Calculated properties

[r²SCAN] La-Au-Al compound LaAu4Al4 in P42/nmc: real permittivity ε′ at 633 nm = -5.6, Im(ε) at 633 nm = 21
[r²SCAN+U+rVV10] FrFeBr4 in P21/c: magnetic moment = 0.00 μB per atom
[r²SCAN+rVV10] potassium copper cadmium sulfide (KCuCdS2) in P2/c: E_form = -0.84 eV/atom
[r²SCAN] barium strontium tungsten oxide (Ba2SrWO6) in C2/m: barium 5p occupation number per atom = 5.9, occupied Ba 5p band center relative to the valence band maximum = -10.78 eV, tungsten 5d occupation number per atom = 3.0, occupied W 5d band center relative to the valence band maximum = -3.74 eV, oxygen 2p occupation number per atom = 5.1, occupied O 2p band center relative to the valence band maximum = -1.72 eV
[r²SCAN] Sr-Rh-Zn compound Sr4Rh3Zn in Pmm2: single-crystal elastic constant C44 = 24.3 GPa, single-crystal elastic constant C55 = 17.9 GPa, single-crystal elastic constant C66 = 17.9 GPa
[r²SCAN] niobium vanadium silicide (Nb2VSi6) in C222: V quadrupolar coupling constant CQ (absolute value) = 3.02 MHz, max. NQR freq. (V) = 0.624 MHz
[r²SCAN] AuGeS in Pca21: average volume of gold atoms by Bader partitioning = 21.4 Å3, average volume of germanium atoms by Bader partitioning = 16.4 Å3, average volume of sulfur atoms by Bader partitioning = 21.3 Å3
[r²SCAN] Li4PN3 in Cc: splitting of the top two valence bands = 0.01 eV
[r²SCAN] holmium iron silicide (Ho2Fe3Si5) in P4/mnc: holmium 5d occupation number per atom = 2.5, centroid of the occupied Ho 5d PDOS (EF = 0) = -3.16 eV, iron 3d occupation number per atom = 7.1, centroid of the occupied Fe 3d PDOS (EF = 0) = -1.88 eV, silicon 3p occupation number per atom = 2.8, centroid of the occupied Si 3p PDOS (EF = 0) = -4.03 eV
[r²SCAN] strontium copper oxide (Sr2Cu3O5) in Cmmm: electron DOS mass mde = 9.4 m0, effective density of states in the conduction band at 300 K = 7.3e+20 cm⁻³, energy distance to the next-lowest conduction band with the same spin orientation = 0.64 eV, hole effective mass mp* = 0.72 m0, hole DOS effective mass = 3.4 m0, valence band effective density of states Nv at 300 K = 1.6e+20 cm⁻³
[r²SCAN] Co-Sn compound CoSn4 in Fdd2: E_form = 0.17 eV/atom
[r²SCAN] MgHf2C in P63/mmc: Hf quadrupolar coupling constant CQ (absolute value) = 1159 MHz, max. NQR freq. (Hf) = 248 MHz, principal EFG component Vzz at the C site = 0.26 ×10²¹ V/m², asymmetry parameter η of the C EFG tensor = 0.00
[r²SCAN] palladium iridium oxide (Pd2IrO6) in Pnnm: volume scaling exponent of the magnetic moment = 1.82, B = 205 GPa
[r²SCAN+U] CuVO3F in P-1: E_form = -1.97 eV/atom
[r²SCAN] chromium titanium vanadium selenide (CrTiVSe4) in Cm: largest on-site spin moment (sphere-integrated) = 2.83 Bohr magnetons
[r²SCAN+U] Li4Co3V(PO4)4 in Pm: cobalt 3d occupation number per atom = 7.2, occupied Co 3d band center relative to the valence band maximum = -4.60 eV, vanadium 3d occupation number per atom = 3.5, occupied V 3d band center relative to the valence band maximum = -0.86 eV, phosphorus 3p occupation number per atom = 1.1, occupied P 3p band center relative to the valence band maximum = -8.18 eV
[r²SCAN] Au-In-Sn compound Au2InSn in Pmmn: shear modulus = 23.0 GPa, E-modulus = 63.6 GPa, lateral contraction ratio ν = 0.38, ρ_calc = 11.6 g/cm3, B = 87.3 GPa, AU = 2.0
[r²SCAN] nickel zirconium selenide (NiZr2Se4) in C2/m: Zr quadrupolar coupling constant CQ (absolute value) = 13.2 MHz, max. NQR freq. (Zr) = 3.90 MHz
[r²SCAN+U] Na4LiV3O8 in C2/m: E_above_hull = 55 meV per atom, ρ_calc = 3.89 g/cm3
[r²SCAN] HoAlTeO6 in P-31c: cell volume per atom = 11.7 Å^3/atom
[r²SCAN shifted to the HSE06 gap] Zn4AsNCl2 in I-4: calculated onset energy in excess of the band gap Eg = 0.14 eV, absorption threshold for vertical transitions at α = 10 μm⁻¹ = 3.78 eV, α_dir(589 nm) = 0.00 per μm, maximum theoretical PV efficiency for a 0.5-micrometer-thick absorber (direct absorption only) = 11.7 %
[r²SCAN] Nb-V-Mo compound NbV2Mo in P4/mmm: average interband ε₂ between 800 and 2500 nm = 44
[r²SCAN+rVV10] strontium tin arsenide (SrSn2As2) in R-3m: ratio of bulk to shear moduli (K/G) = 1.35, compressional wave velocity = 4.08 km/s, vt = 2.49 km/s, average acoustic velocity = 2.75 km/s, Debye temp. = 271 K, κL,min = 0.55 W m-1 K-1
[r²SCAN] cerium yttrium sulfide (CeY3S6) in P21/m: magnetic moment = 0.00 μB per atom
[r²SCAN+rVV10] AgCoTe2 in R-3m: DOS(EF) = 0.38 per eV per atom
[r²SCAN+U] ilmenite-type NiMnO3: electron DOS mass mde = 12 m0, effective density of states in the conduction band at 300 K = 9.9e+20 cm⁻³, energy distance to the next-lowest conduction band with the same spin orientation = 0.06 eV, energy distance to the bottom of the conduction band of opposite spin = 0.69 eV, hole effective mass mp* = 1.9 m0, hole DOS effective mass = 7.2 m0
[r²SCAN] nickel tin telluride (Ni12Sn3Te) in P4/mmm: spectral reflectance R(λ) at 450 nm = 47 %, spectral reflectance R(λ) at 550 nm = 60 %, spectral reflectance R(λ) at 633 nm = 68 %, spectral reflectance R(λ) at 650 nm = 68 %
[r²SCAN] Y-Pd-Au-In compound YPdAuIn in F-43m: DOS(EF) = 0.47 per eV per atom
[r²SCAN] LaY2Au2Zn2Si4 in Immm: Im ε_inter at ħω = 0.5 eV = 38, Im ε_inter at ħω = 0.75 eV = 31, Im ε_inter at ħω = 1 eV = 24, Im ε_inter at ħω = 1.25 eV = 19, Im ε_inter at ħω = 1.5 eV = 17, Im ε_inter at ħω = 2 eV = 18
[r²SCAN] Sc-Pd-Ag-Zn compound Sc4Pd2AgZn in R-3m: absorption cross section per particle volume (C_abs/V) for a small sphere immersed in water, 400 to 700 nm = 27 μm²/μm³, absorption cross section per particle volume (C_abs/V) for a small sphere immersed in water, 700 to 1350 nm = 9.0 μm²/μm³
[r²SCAN] calcium platinum gallium arsenide (Ca2Pt4Ga3As) in P-4m2: real permittivity ε′ at 633 nm = -13, Im(ε) at 633 nm = 18
[r²SCAN] Ca3Cu3(AsO4)4 in P21/c: effective mass of holes in the b direction = 3.0 m0, hole effective mass along the a axis = 28 m0